Calculated properties

## MnCo2 (Cmcm)
PBEsol+DMFT results
maximum dynamically screened moment of a d shell in the paramagnetic state: 0.513 Bohr magnetons
largest equal-time local magnetic moment of any d shell: 2.145 Bohr magnetons
mass enhancement m*/m: 1.586

## Mn3CoSi (P213), (001) surface, 9.0 Å film
PBEsol+DMFT results
maximum dynamically screened moment of a d shell in the paramagnetic state: 3.524 Bohr magnetons
largest equal-time local magnetic moment of any d shell: 3.679 Bohr magnetons

## Fe2Al (I41/amd), (001) slab, thickness t = 5.6 Å
PBEsol+DMFT results
maximum dynamically screened moment of a d shell in the paramagnetic state: 1.857 Bohr magnetons
largest equal-time local magnetic moment of any d shell: 2.306 Bohr magnetons

## MgPtPd4 (Cmmm), (100) slab, thickness t = 3.9 Å
PBEsol+DMFT results
maximum dynamically screened moment of a d shell in the paramagnetic state: 0.059 Bohr magnetons
largest equal-time local magnetic moment of any d shell: 0.670 Bohr magnetons
mass enhancement m*/m: 1.069

## BaSrZrMnO6 (F-43m)
PBEsol+DMFT results
remark: not the ground state
maximum dynamically screened moment of a d shell in the paramagnetic state: 2.948 Bohr magnetons
largest equal-time local magnetic moment of any d shell: 3.151 Bohr magnetons

## CrPSe4 (P-1)
PBEsol+DMFT results
maximum dynamically screened moment of a d shell in the paramagnetic state: 3.261 Bohr magnetons
largest equal-time local magnetic moment of any d shell: 3.457 Bohr magnetons

## SrV4O10 (P-1), Pd incorporated on the vanadium sublattice (Pd_V) (site 2 of 4), on 1 of 8 sublattice sites
PBEsol+DMFT results
maximum dynamically screened moment of a d shell in the paramagnetic state: 0.920 Bohr magnetons
largest equal-time local magnetic moment of any d shell: 1.614 Bohr magnetons

## Fe2Pt3Ni (P4/mmm), (110) slab, thickness t = 3.8 Å
PBEsol+DMFT results
maximum dynamically screened moment of a d shell in the paramagnetic state: 3.011 Bohr magnetons
largest equal-time local magnetic moment of any d shell: 3.125 Bohr magnetons

## MgLa2MnO6 (R-3), Cu incorporated on the Mg sublattice (CuMg), on 1 of 4 sublattice sites
PBEsol+DMFT results
maximum dynamically screened moment of a d shell in the paramagnetic state: 2.943 Bohr magnetons
largest equal-time local magnetic moment of any d shell: 3.145 Bohr magnetons

## BaW2O6 (C2/m), Mn incorporated on the W sublattice (MnW), on 1 of 8 sublattice sites
PBEsol+DMFT results
maximum dynamically screened moment of a d shell in the paramagnetic state: 4.779 Bohr magnetons
largest equal-time local magnetic moment of any d shell: 4.802 Bohr magnetons

## TaRuFeAl (F-43m)
PBEsol+DMFT results
maximum dynamically screened moment of a d shell in the paramagnetic state: 0.094 Bohr magnetons
largest equal-time local magnetic moment of any d shell: 1.643 Bohr magnetons

## full-Heusler FeCo2Ge
PBEsol+DMFT results
maximum dynamically screened moment of a d shell in the paramagnetic state: 2.571 Bohr magnetons
largest equal-time local magnetic moment of any d shell: 2.760 Bohr magnetons

## CrB-type manganese monoboride, Sc incorporated on the Mn sublattice (ScMn), on 1 of 12 sublattice sites
PBEsol+DMFT results
maximum dynamically screened moment of a d shell in the paramagnetic state: 1.468 Bohr magnetons
largest equal-time local magnetic moment of any d shell: 2.358 Bohr magnetons

## Nb2Fe (I4/mcm), (100) slab, thickness t = 6.0 Å
PBEsol+DMFT results
maximum dynamically screened moment of a d shell in the paramagnetic state: 1.343 Bohr magnetons
largest equal-time local magnetic moment of any d shell: 2.212 Bohr magnetons
mass enhancement m*/m: 2.147

## GdCr2Si2 (I4/mmm), (100) surface, 7.6 Å film
PBEsol+DMFT results
maximum dynamically screened moment of a d shell in the paramagnetic state: 2.446 Bohr magnetons
largest equal-time local magnetic moment of any d shell: 3.055 Bohr magnetons

## Fe3Sn (Pm-3m), (111) slab, thickness t = 4.3 Å
PBEsol+DMFT results
maximum dynamically screened moment of a d shell in the paramagnetic state: 2.119 Bohr magnetons
largest equal-time local magnetic moment of any d shell: 2.523 Bohr magnetons